1. W₃MoS₄Te₄ [No. 6]: GGA-PBEsol (remark: doubtful: it includes the strain energy of another functional's geometry) energy of formation -0.40 eV per atom
2. RuZr₂N₃ [No. 164]: GGA-PBE energy of formation -1.03 eV per atom
3. MnFeCo₃Ni₃ [No. 99]: r2SCAN meta-GGA (remark: doubtful: it includes the strain energy of another functional's geometry) energy of formation -0.06 eV per atom
4. Ru2CoPtAl4 [Cmmm]: MACE-MPA-0 (machine-learned potential) energy of formation -0.77 eV per atom
5. CuAu-ordered InGaP₂: PBE+D3(BJ) (remark: doubtful: it includes the strain energy of another functional's geometry) energy of formation -0.30 eV per atom
6. Ga5Al3Te8 [P3m1]: PBE+D3(BJ) energy of formation -0.30 eV per atom
7. K3BiMn2O6 [Fddd]: PBE+U energy of formation -1.72 eV per atom
8. WTa₃O₈ [No. 47]: GGA-PBE energy of formation -2.38 eV per atom
9. Ba₂BiTaO₆ [No. 38], relaxed from the Cm phase: MACE-MPA-0+D3(BJ) (machine-learned potential) energy of formation -2.68 eV per atom
10. Ca2Fe6P5 [I4/mmm]: GGA-PBE energy of formation -0.72 eV per atom
11. Co₆ZrSiGe₅ [No. 187]: GGA-PBEsol energy of formation -0.46 eV per atom
12. HfZr₃O₈ [No. 115]: GGA-PBE energy of formation -3.45 eV per atom
13. tetragonal HfO₂: DFT-LDA (remark: doubtful: it includes the strain energy of another functional's geometry) energy of formation -4.02 eV per atom [experimental value: HfO2 (phase not stated): formation enthalpy -1120 kJ/mol (298 K)]
14. ZrTiMo₄N₆ [No. 164]: SevenNet-0 (machine-learned potential) energy of formation -0.77 eV per atom
15. LiLaSn₂O₆ [No. 225]: MACE-MPA-0+D3(BJ) (machine-learned potential) energy of formation -2.22 eV per atom
16. Li₃Mg₃Ag₂ [No. 38]: GGA-PBEsol energy of formation -0.15 eV per atom